Simulation summary

Crystal  Symmetry  Method  Remark  Result
ScTi₂Se₆  C2/m  r²SCAN+rVV10  -  crystal density 5.00 g cm⁻³; cohesion energy 4.72 eV/atom; D(EF) 0.267 per eV per atom
KNaTiF₆  P312  r²SCAN  -  cell volume per atom 16.4 A^3/atom
BaIr₂O₆  P4/m  r²SCAN  -  cell volume per atom 12.9 A^3/atom
Ta4Mn5CoAl2  P-4m2  r²SCAN  the magnetic order is undecided  maximum magnetic moment on an individual atom 2.96 μ_B; magnetisation μ0M 0.24 T; abs(P(EF)) 45 %; energetic preference for ferromagnetism over the lowest-lying alternative ordering 5 meV per magnetic atom
Sr3Sc2O6  R-3c  a learned potential, on a structure that the potential relaxed and DFT didn't  -  equilibrium volume V0 from ML force field relaxation only (no DFT relaxation) 14.09 A^3/atom; MLFF formation energy E_form of the MLFF-optimised structure without DFT re-optimisation -3.477 eV/atom; MLIP energy above competing phases (MLIP-relaxed structure, no DFT relaxation) 37 meV atom⁻¹
K₃LiMgMn₂Zn₇InP₉  Cm  r²SCAN  -  computed bandgap energy 0.86 eV
Cu₂RuTe₃  Pca2₁  r²SCAN+rVV10  -  computed bandgap energy 0.00 eV
GeRuO₄  P2₁/c  r²SCAN  -  crystal density 6.61 g cm⁻³; E_compound − E_competing phases 7 meV atom⁻¹; cohesion energy 5.09 eV/atom